DFT results

At the r²SCAN level, CsVO3 (space group Pbcm) shows an electron mass (along c) of 2.8 m_e and an electron mass (along b) of 23 m_e.
At the r²SCAN level, SrCaHf2O6 (strontium calcium hafnium oxide) (space group #44) shows an electron mass (along a) of 0.48 m_e, an electron mass (along c) of 0.58 m_e and an electron mass (along b) of 1.9 m_e.
According to r2SCAN+rVV10, mercury(I) tellurite (Hg2TeO3) (space group #28) has an electron mass (along b) of 0.55 m_e, an electron mass (along c) of 0.55 m_e and an electron mass (along a) of 0.92 m_e.
According to r²SCAN, MgZnGe2O6 (space group #15) has an electron mass (at 4° from the normal to the ab plane) of 0.31 m_e, an electron mass (at 4° from a) of 0.35 m_e and an electron mass (along b) of 0.37 m_e.